First-principles data

Calculations on an N atom (in a molecule with no bond to the surface; bonded to H and 2 C; accepting an H bond from O) of intact adsorbed HNEtMe on am-SiO₂ with a surface OH concentration of 4.1 per nm² (θ = 0.69 nm⁻²) with PBEsol ΔSCF on r2SCAN+rVV10 geometries (remark: not checked against measurements; one small patch, and a learned potential made the glass; the surface is metastable, as it has a lower form; at best metastable, as a reacted form is lower) yield a core-level N 1s binding-energy shift (relative to N bonded to H and 2 C in gaseous HNEtMe) of 0.60 eV.
With HSE06, we obtain for Ag in an interstitial position in B-Nb₂O₅ (C2/c) a nearest-neighbour distance dNN of Ag (neighbour: O), charge +5 of 1.92 angstrom, a nearest-neighbour distance dNN of Ag (neighbour: O), charge +4 of 1.95 angstrom, a nearest-neighbour distance dNN of Ag (neighbour: O), charge +3 of 1.97 angstrom, a nearest-neighbour distance dNN of Ag (neighbour: O), charge +2 of 2.05 angstrom and a nearest-neighbour distance dNN of Ag (neighbour: O), charge +1 of 2.09 angstrom.
With PBEsol on r2SCAN geometries, we obtain for Pd substituted at the Ta position in non-crystalline Ta₄N₅ (mean across local environments, one per site) (remark: not checked against measurements; a learned potential made the glass; some hops differ from the host atom's; only 1 site gave a value; sites were chosen for an easy hop of the host's atom) a solute–vacancy binding energy for an adjacent Ta vacancy (positive = attraction) of -0.83 eV and an activation energy offset from tantalum self-diffusion by vacancy hopping (migration energy difference minus vacancy binding energy) of 0.24 eV.
Calculations on substitutional Sr on the La site in A-type La₂O₃ (total magnetic moment 1 μB for q = 0 and 0 μB for q = -1) with HSE06 + one-dimensional multiphonon theory (remark: the same atoms are lower as another defect; the host also self-traps holes; from an extrapolated curve; other routes probably dominate; such values missed their lab check badly, and real capture can be far faster) yield a direct multiphonon hole capture cross-section at room temperature, charge state -1 of 1e-15 cm², a direct multiphonon hole capture cross-section at 150 K, charge state -1 of 7.7e-16 cm², a direct multiphonon hole capture cross-section at 450 K, charge state -1 of 1.1e-15 cm², a Cp (300 K, direct multiphonon capture, defect charge q = -1 before capture) of 7.9e-09 cm³/s and an apparent activation energy Eσ for hole capture at charge -1, from the cross-section near 300 K of 0.01 eV.
With r2SCAN molecular dynamics, we obtain for the recoil ejection of Ga from the surface of GaAs(100)-(2×2), ending in As-S pairs (Ga launched straight out along the surface normal, 3×Ga-As + 1×Ga-S bonds, 1.50 Å under the highest atom, A = 1.28 nm², T = 0 K) (remark: not checked against measurements; it probably has to squeeze past another atom; a weaker kick sends it skimming sideways, and might free it in the end) a threshold recoil energy of 8.99 eV and a ratio of the threshold recoil energy Tth to the fixed-atom removal energy E_rem of 1.39.
Calculations on CdTe (F-43m) with Al on 1.56% of the Cd sites (2.3×10²⁰ cm⁻³) (periodic array of neutral dopants, at the undoped r2SCAN+rVV10 lattice, site symmetry -43m) with r2SCAN (remark: not checked against measurements) yield an avg. NN bond length at the Al atom of 2.658 angstrom, an Al off-centering distance of 0.00 angstrom and an average first-nearest-neighbor (1NN) distance at the host site prior to substitution of 2.822 angstrom.
Calculations on the vacancy-P pair (V_In–P_In) in zinc-blende InP (charge 0, spin 1/2, about Cs symmetry, nucleus: P with 4 P at 2.18 to 2.27 Å, part of the defect, 6.6 Å from the atom with the most spin) with r2SCAN on HSE06 geometries (remark: a lower, rearranged state exists) yield an integrated spin magnetization in the atom's Voronoi volume of 0.000 electrons.
With r2SCAN, we obtain for an O atom (bonded to 2 In and 2 Ga; 2.70 Å from the defect) at an O vacancy holding one H (charge -1; as H on metal; the missing O was bonded to 1 In and 2 Ga; nearest metals In at 1.5 Å, Ga at 2.1 Å, Ga at 2.1 Å, In at 3.2 Å and Ga at 3.4 Å) in indium gallium oxide (amorphous, 2 In per 1 Ga) (remark: not checked against measurements; a learned potential made the glass; the structure isn't a minimum in HSE06; it may ionize in a larger cell; metals trap two of the electrons, and in HSE06 such forms are almost never as stable as charge +1; without the cell's charged background, about 0.2 eV higher per unit of positive charge; with the core hole its sign may differ) an initial-state ΔBE(O 1s) vs. the O mean in the defect-free film of -0.27 eV and a change in the atom's initial-state O 1s binding energy on introducing the defect of -0.14 eV.
Calculations on an ordered monolayer of the thiol C6H5F9S (R-SH → RS* + ½ H2, R = 1H,1H,2H,2H-perfluorohexyl) on bare Ir(111) surface (3.14 molecules/nm², 2 per cell) with rev-vdW-DF2 (remark: this kind of calculation missed its lab check) yield an adlayer thickness from the outermost atom of the uncoated surface to that of the adsorbates, disregarding hydrogen of 8.6 angstrom.
Calculations on substitutional Cr on the Al site in wurtzite AlN (P6₃mc) (+1 charge state, spin-1, near-C_3v symmetry) with PBEsol on HSE06 geometries yield a total aluminum spin population of 0.09 electrons, a total chromium spin population of 1.85 electrons and a total nitrogen spin population of 0.06 electrons.
Calculations on a substitutional Ba atom in c-Si (q = +1, S = 1/2, Ba relaxed off-site, no electron-phonon scattering) with HSE06 (partly with r2SCAN force constants) + T-matrix and Boltzmann transport (remark: the same calculation in r2SCAN missed its lab check on dopants that give free carriers; leaves out scattering by the defect's spin or reorientation; from a small supercell, whose images affect the defect strongly; rough, as an atom is too loosely held to be harmonic) yield a n_defect for a 10% reduction in κL at room temperature of 7.3e+17 per cm³ and a n_defect for a 50% reduction in κL at room temperature of 1.8e+19 per cm³.
Calculations on the P-F pair (P_Si–F_O) in ZrSiO₄ (I4₁/amd) (charge -1, spin 1/2, about C1 symmetry, nucleus: Zr with 7 O at 2.14 to 2.33 Å and 1 F at 2.18 Å, with the most spin) with HSE06 (remark: hardly checked against measurements for such a metal; this charge is never the stable one; much of the isotropic part may be the PAW potential's error; the isotropic part is numerically unsure by about 3 MHz; the orbital term is left out, and may be large; the isotropic part lacks core polarization) yield a ⁹¹Zr isotropic hyperfine coupling constant of 62.7 MHz.
Calculations on an O atom (neighbours Ga at 1.90 Å (which has 5 O), In at 2.15 Å (6 O), Zn at 2.20 Å (5 O), In at 2.27 Å (5 O)) in amorphous phase of In-Ga-Zn-O with 3:2:1 cation stoichiometry (defect-free, melt-quenched sample 3, broadened by 1 eV, energy scale aligned to the experimental peak of ZnO) with r2SCAN with a full core hole (remark: not checked against measurements; a learned potential made the glass) yield a σ_peak (O K-edge absorption, 1st of 4 peaks) of 1.26 Mb, an O K-edge absorption cross section at the 2nd of 4 peaks of 0.64 Mb, a σ_abs at the 3rd of 4 O K-edge peaks of 0.60 Mb and an O K-edge XAS intensity at the top of peak 4 of 4 (as a cross section) of 0.41 Mb.
With r2SCAN, we obtain for an In atom (neighbours O at 2.01, 2.02, 2.09 and 2.16 Å; nearest metal Zn at 2.98 Å; 2.45 Å from the defect) at an O vacancy (charge +2; the missing O was bonded to 2 In and 2 Zn; nearest metals In at 2.4 Å, In at 2.5 Å, Zn at 2.5 Å, Zn at 2.9 Å and Zn at 2.9 Å) in indium zinc oxide (amorphous, 1 In per 3 Zn) (remark: such values missed their lab check, which had only other elements; a learned potential made the glass) a ¹¹⁵In NQCC (C_Q) of 335 MHz and an EFG asymmetry parameter η of 0.65.
With rev-vdW-DF2//r2SCAN+rVV10, we obtain for the ligand transfer F* + AlCl3 → Cl* + AlFCl2, which hands Cl to the added Al atom (originally bonded to 5 F) on AlF₃/α-AlF₃(01-12) with one AlF₃ unit added (surface unit cell of 1.92 nm²) (remark: not checked against measurements) an adsorption energy before reaction (negative if bound) of -2.10 eV, an energy of reaction between the separated reactants and the separated products of 0.07 eV, a ΔE from separated reactants to adsorbed products, prior to desorption of -1.23 eV and a desorption energy of the volatile product of 1.30 eV.
Calculations on SiH2(NHtBu)2 adsorbed on bare Pt(111) (associative (non-dissociative) adsorption at 0.60 nm⁻²) with rev-vdW-DF2 (remark: the same calculation in r2SCAN+rVV10 missed its lab check; at best metastable, as a reacted form is lower in r2SCAN+rVV10) yield an adsorption energy, defined as E(adsorbate/surface) − E(surface) − E(free adsorbate) of -0.80 eV.